First-principles data

compound	symmetry	case	theory	remark	result
rubidium neodymium oxide (RbNdO$_{2}$)	R$\bar{3}$m	absolute temperature 600 K	DFT (r2SCAN)	-	size of cubic forces relative to harmonic forces in per cent for classical thermal motion 28; percent of heat-carrying phonon scattering due to four-phonon processes 22; coherences' conductivity κ$_{C}$ as a percentage of total lattice thermal conductivity 10
NaMg$_{2}$(SO$_{3}$)$_{2}$(OH)·H$_{2}$O	P$\bar{1}$	-	r²SCAN+rVV10	without LO-TO splitting	highest Γ-point phonon frequency 3665 cm^-1
cupric oxide (CuO)	P4$_{2}$/mmc	-	PBEsol+U	-	frequency of the strongest IR mode 503 cm^-1; IR intensity of the most intense mode 420 km/mol; infrared intensity sum 752 km/mol; wavenumber of the highest-lying longitudinal polar phonon 608 cm^-1
calcium zinc phosphide (Ca$_{2}$Zn$_{2}$P$_{3}$)	C2/m	-	HSE06 + spin-orbit coupling	-	S$_{undoped}$(600 K) with DOS scattering 125 uV/K; S$_{undoped}$(900 K) with DOS scattering 94 uV/K
ordered In$_{0.5}$Al$_{0.5}$F$_{3}$	R$\bar{3}$	-	DFT (r2SCAN)	-	avg. on-site spring constant k of In 348 N/m; avg. on-site spring constant k of Al 381 N/m; avg. on-site spring constant k of F 154 N/m
rubidium copper vanadium sulfide (RbCu$_{2}$VS$_{4}$)	Ama2	-	DFT (r2SCAN)	-	elastic tensor component C$_{44}$ 14.3 GPa; elastic tensor component C$_{55}$ 11.8 GPa; elastic tensor component C$_{66}$ 5.3 GPa
calcium copper phosphide (CaCuP)	P6$_{3}$/mmc	electrons	r²SCAN + spin-orbit coupling	The undoped crystal's own electrons and holes change the coefficient by 10 μV/K or more up to 10²⁰ per cm³ at 300 K, up to 10²¹ at 600 K and up to 10²¹ at 900 K, and the second set's often at heavier doping and lower temperature too. Those values, of which some even have their sign reversed, hang on the overlap, and on giving electrons and holes the same relaxation time. r2SCAN can close a real gap. HSE06 gives these bands a gap of 0.40 eV	thermopower at 900 K for a doping level of 1e+18 cm⁻³ 23 uV/K; thermopower at 900 K for a doping level of 1e+19 cm⁻³ 20 uV/K; thermopower at 900 K for a doping level of 1e+20 cm⁻³ -17 uV/K; thermopower at 900 K for a doping level of 1e+21 cm⁻³ -148 uV/K
D022 vanadium trialuminide	-	-	r²SCAN + spin-orbit coupling	The undoped crystal's own electrons and holes change the coefficient by 10 μV/K or more up to 10²¹ per cm³ at 300 K, up to 10²¹ at 600 K and up to 10²¹ at 900 K, and the second set's often at heavier doping and lower temperature too. Those values hang on the overlap, and on giving electrons and holes the same relaxation time. HSE06 gives these bands no gap	ratio of electrical conductivity to relaxation time at 300 K without doping 27 ×10¹⁸ per Ω m s; ratio of electrical conductivity to relaxation time at 600 K without doping 35 ×10¹⁸ per Ω m s; ratio of electrical conductivity to relaxation time at 900 K without doping 44 ×10¹⁸ per Ω m s